* TaAs₂, (101) film, roughly 10 Å in thickness, outermost As sites occupied by Ge: HSE calculated energy gap 0.00 eV
* CrAuSe₄ (space group P2/m, #10), neutral missing Se atom (next to 2 Cr and 1 Se), 24-atom simulation cell, with respect to the elemental phases: HSE (remark: doubtful: it includes the strain energy of another functional's geometry) formation enthalpy 1.32 eV
* BaScIrO₆ (space group P312, #149), neutral H interstitial, 27 atoms per supercell: DFT-LDA density of states within about 0.4 eV of the Fermi energy 0.686 states/eV per atom, spin polarisation near the Fermi level 7.34 %, total spin magnetic moment of the cell 2.268 μB, maximum local spin moment 0.850 μB
* IrCoNiAl₃(010) surface (space group Amm2, #38), 8.2-Å-thick slab: r²SCAN surface energy per unit area 2.00 J/m^2
* In₅Al₂As₇ (space group I4̄m2, #119), Cd dopant on an In site (site 3 of 3), on 1 of 10 sublattice sites: GGA-PBEsol substitutional energy 0.89 eV
* Hf₂NiSi₂ (space group C2/m, #12): GGA-PBEsol (remark: without LO-TO splitting) highest phonon wavenumber at q = 0 (without LO–TO splitting) 433 cm^-1
* La₄Ir₃Cu (space group Pmm2, #25), neutral missing Ir atom (site 3 of 3), 32 atoms per supercell: r²SCAN density of states within about 0.4 eV of the Fermi energy 0.598 states/eV per atom
* Ta₅Cu(110) surface (space group C2/m, #12), 9.6-Å-thick slab: r2SCAN+SOC workfunction 3.82 eV
* CsRbTe (space group P4/nmm): DSH calculated energy gap 3.67 eV
* Sr3Zn2Sn2 (space group Immm), (100) surface, 11.4 Å film: BEEF-vdW workfunction 3.41 eV
* CrMnRuSb(110) surface (space group F4̄3m, #216), 6.5-Å-thick slab: HSE density of states within about 0.2 eV of the Fermi energy 0.240 states/eV per atom, spin polarisation near the Fermi level 76.05 %, maximum local spin moment 4.408 μB
* rhombohedral BaBiO₃(112̄0) surface (space group R3̄, #148), 6.2-Å-thick slab: HSEsol calculated direct gap Eg,dir 2.287 eV